Calculated properties

rev-vdW-DF2 predicts that the reaction NiCp(NO)* → Ni(Cp)* + NO* on Ni/Si-terminated NiSi(111) precovered with 2.6 N(CH3)2 per nm² (1.16 nm² cell) (remark: the layer rearranges into a higher form than its reference, and a lower one may exist) has a Ni-N distance in the transition state (breaking bond) of 2.41 Å, a magnitude of the transition state's imaginary frequency (rigid slab) of 162 cm-1, a net Bader charge on the adsorbate in the transition state of -2.00 e and a zero-point correction to the forward barrier of -0.04 eV.